First-principles data

* CdGa₄P₄Se [R3m, rhombohedral], [0001] axis strained uniaxially by +0.5%: DD-r2SCANH calculated VBM–CBM gap 2.3 eV
* ordered HgSe₀.₇₅Te₀.₂₅ [Cm, monoclinic]: MACE-MPA-0 (machine-learned potential) K_0 38 GPa
* CsPbBiI6 [P312]: PBEsol hole effective mass (harmonic mean over directions) 4.752 m_0, Voigt–Reuss–Hill shear modulus 2.01 GPa, aggregate Young's modulus Y (VRH) 5.47 GPa, single-crystal elastic constant C11 14.78 GPa, single-crystal elastic constant C12 10.34 GPa
* CaSc2TiO6 [R-3]: r2SCAN mass per unit volume 3.452 g cm⁻³, average nearest-neighbour interatomic distance 2.033 Å, length of lattice vector a 5.292 Å, unit cell dimension c 16.30 Å, avg. NN distance at the Ti site (6 neighbors) 1.981 Å